Calculated properties

Compound	System	Method	Remark	Result
scission of Al(C$_{2}$H$_{5}$)$_{3}$I* into Al(C$_{2}$H$_{5}$)$_{2}$I* and C$_{2}$H$_{5}$* on Al-terminated ZrAl$_{3}$ (110) in the D0₂₃ (ZrAl3-type) structure	-	r2SCAN+rVV10//rev-vdW-DF2	the same calculation in rev-vdW-DF2 missed its lab check; an earlier saddle may be higher; a reactant or product has no intact minimum	activation energy from the adsorbed reactant 0.44 eV
amorphous In-Zn oxide (In:Zn = 5:1)	In atom (bonded to 5 O; 2.82 Å from the defect) at interstitial H (charge +1; as a hydroxyl; nearest metals In at 2.6 Å, In at 2.7 Å, In at 2.8 Å, In at 2.9 Å and In at 3.1 Å)	DFT (r2SCAN)	not checked against measurements; a learned potential made the glass; without the cell's charged background, about 0.2 eV higher per unit of positive charge; with the core hole its sign may differ	ΔE$_{B}$(In 1s, initial state) with respect to the pristine-film In average -0.08 eV; initial-state In 1s core-level shift (CLS) from the same atom's binding energy in the pristine structure 0.11 eV